First-principles data

Compound  Symmetry  Case  Functional  Remark  Result
Ba₂Rh(100) surface  P4₂/mnm  10.7 Å thin film  PBEsol  -  work function 2.2 eV
InClBr₂  C2  neutral Cl on the Br site (site 1 of 2), 32-site supercell  RS-DDH  -  calculated widest gap near the Fermi level 4.837 eV; calculated gap between filled and empty levels 4.837 eV
SnGe₄Si  P3m1  Bi at the Ge position (next to 1 Si and 3 Sn), 1-in-16 replacement  PBEsol  doubtful  substitution energy 1.0 eV
Au₅Cu₄Ga₂(100) surface  C2/m  8.5 Å thin film  PBEsol  -  work function 4.7 eV
RhAg2Zn3  P4/mmm  -  AM05  -  density of states within about 0.4 eV of the Fermi level 0.261 states/eV per atom
OsOF₃  Cmcm  two-dimensional crystal, number of layers: 1  HSE06+D3(BJ)  -  work function 8.4 eV
KNaTl2O2  Cm  (010) surface, 5.3 Å film  WC  -  electron affinity 2.2 eV
Nb₈W₂Mo(100) surface  C2/m  11.5 Å thin film  PBEsol  -  mean distance to the nearest neighbour 2.670 Å; distance between the film's outermost nuclei 10.48 Å; shortest distance between two atoms 2.544 Å
HfV₆Sn₆  P6/mmm  -  PET-MAD-S 1.6 (machine-learned potential)  without LO-TO splitting  top optical phonon 293 cm-1
Y₂CI₂  R3̄m  -  HSE06+D3  -  calculated band gap 1.2 eV
BaRuIrGe₂(100) surface  I4̄m2  4.3 Å thin film  r²SCAN+SOC  doubtful  density of states within about 0.2 eV of the Fermi level 0.786 states/eV per atom
HfTi₂Te₆  -  two-dimensional crystal  PBEsol  doubtful  largest spin moment on one atom 0.040 μB